Computed values

At the r²SCAN+D4 level, Si<sub>2</sub>OCl<sub>2</sub> in C2/m shows a magnetic moment of 0.0 Bohr magnetons per atom.

According to r²SCAN, alpha-quartz-type boron arsenate has a magnetic moment of 0.0 Bohr magnetons per atom.

At the r²SCAN+rVV10 level, BiSbBr<sub>2</sub>F<sub>4</sub> in P1 shows a magnetic moment of 0.0 Bohr magnetons per atom.

According to optB86b-vdW, Tl<sub>5</sub>BiO<sub>4</sub> in C2/m has a magnetic moment of 0.0 Bohr magnetons per atom.

According to r²SCAN, ScOsP in P-62m has a magnetic moment of 0.0 Bohr magnetons per atom.

According to HSE06+D3, chalcopyrite ZnSiP2 in I-42d has a magnetic moment of 0.0 Bohr magnetons per atom.

At the LDA level, LuTaCN in P4/nmm shows a magnetic moment of 0.0 Bohr magnetons per atom.

At the r²SCAN level, La<sub>3</sub>B<sub>2</sub>N<sub>3</sub> in Cm shows a magnetic moment of 0.0 Bohr magnetons per atom.

At the r²SCAN level, L12 MnNi<sub>3</sub> in Pm-3m shows a magnetic moment of 1.4 Bohr magnetons per atom. In experiments on it, the saturation moment per atom is 1.1 μB (Cu3Au type, 0 K, ordered state).

At the r²SCAN level, Mo<sub>2</sub>AlSi<sub>3</sub> in C2 shows a magnetic moment of 0.0 Bohr magnetons per atom.

At the r²SCAN level, MgThTe<sub>3</sub> in Cmcm shows a magnetic moment of 0.0 Bohr magnetons per atom.

According to r²SCAN+D4, NbSeBr in P6<sub>3</sub>mc has a magnetic moment of 0.0 Bohr magnetons per atom.

At the GGA-PBEsol level, CsCd<sub>4</sub>SnSb<sub>2</sub> in P4/mmm shows a magnetic moment of 0.0 Bohr magnetons per atom.

According to GGA-PBE, Hf<sub>4</sub>Zr<sub>4</sub>N in P3m1 has a magnetic moment of 0.0 Bohr magnetons per atom.

According to r²SCAN, ScNb<sub>7</sub> in Im-3m has a magnetic moment of 0.0 Bohr magnetons per atom.

At the r²SCAN level, Sc2PtGa3 in P3m1 shows a magnetic moment of 0.0 Bohr magnetons per atom.

At the r²SCAN+rVV10 level, CsAsS<sub>2</sub>O<sub>8</sub> in P1 shows a magnetic moment of 0.0 Bohr magnetons per atom.

According to r²SCAN, Zn<sub>5</sub>Al in Cmmm has a magnetic moment of 0.0 Bohr magnetons per atom.

At the r²SCAN level, CaCuO3 in Pm-3m (remark: the magnetic order is undecided) shows a magnetic moment of 0.0 Bohr magnetons per atom.

At the r²SCAN level, Ce<sub>2</sub>SbON in I-4m2 shows a magnetic moment of 0.0 Bohr magnetons per atom.

At the r²SCAN level, GaSnO(BO<sub>3</sub>) in Pnma shows a magnetic moment of 0.0 Bohr magnetons per atom.

According to r²SCAN+D4, ZnMoO4 in P2/c has a magnetic moment of 0.0 Bohr magnetons per atom.

According to r²SCAN, CsAgZrTe<sub>3</sub> in Cmcm has a magnetic moment of 0.0 Bohr magnetons per atom.

According to r²SCAN, BaCN2 in I4/mcm has a magnetic moment of 0.0 Bohr magnetons per atom.